Calculated properties

Formula, System, Method, Remark, Result
amorphous In-Ga-Zn-O (In:Ga:Zn = 1:3:2), "O atom (bonded to 1 In, 1 Ga and 1 Zn; 2.87 Å from the defect) at interstitial H (charge -1; as a hydroxyl; nearest metals Ga at 2.4 Å, Zn at 2.6 Å, In at 2.9 Å, Zn at 3.0 Å and Zn at 3.0 Å)", HSE06 on r²SCAN geometries, "such values missed their lab check; a learned potential made the glass; metals trap two of the electrons, and in HSE06 such forms are almost never as stable as charge +1; includes a lasting rearrangement of the glass", NQCC C_Q for ¹⁷O 2.77 MHz
"indium zinc oxide (amorphous, 5 In per 1 Zn)", "O atom (bonded to 4 In; 3.32 Å from the defect) at an O vacancy (charge 0; the missing O was bonded to 4 In; nearest metals In at 2.0 Å, In at 2.1 Å, In at 2.3 Å, In at 2.4 Å and In at 3.5 Å)", r2SCAN, such values missed their lab check; a learned potential made the glass; it may ionize in a larger cell, NQCC C_Q for ¹⁷O 2.92 MHz; asymmetry ηQ of the quadrupole coupling tensor 0.35